First-principles data

DFT-r2SCAN gives copper niobium oxide (CuNbO3) [P21/c] (biaxial ε_∥ = +0.8%, (100) plane) a strong-absorption edge at α = 10 × 10⁴ cm⁻¹ of 1.534 eV, a reflectance at 589 nm of 32.71 %, a real refractive index (589 nm) of 2.994, a k (589 nm) of 1.359, a real refractive index (193 nm) of 2.041 and a k (193 nm) of 1.462. r2SCAN+rVV10 gives tungsten titanium sulfide (WTiS4) [Cm] (remark: doubtful: it includes the strain energy of another functional's geometry) a ΔE_f of -1.1 eV/atom.